Calculated properties

HSE06 hybrid DFT gives hexagonal Sc2ZrAl6 (10-10) (P6/mmm, hexagonal) (13.3 Å thick film) (remark: doubtful: it includes the strain energy of another functional's geometry) a surface energy per unit area of 1.3 J/m^2.